DFT results

| Crystal | System | Functional | Remark | Log10 of the rate constant of crossing the barrier in s⁻¹ (from the adsorbed state, 400 °C) |
|---|---|---|---|---|
| hydroxylated α-cristobalite SiO2(101) (single silanols, 4.9 OH/nm²) | reaction O-AlEt(OH)* + H2O → O-Al(OH)2* + C2H6 (co-reactant's ligand exchange; following O-H* + AlEt3 → O-AlEt2* + C2H6 and then O-AlEt2* + H2O → O-AlEt(OH)* + C2H6; the grafted Al is bonded to one O and one OH of the surface), in-plane supercell area of 1.63 nm² | transition-state theory on HSE06-D3(BJ)//r2SCAN+rVV10 | r2SCAN+rVV10 missed its lab check on barriers | 3.0 |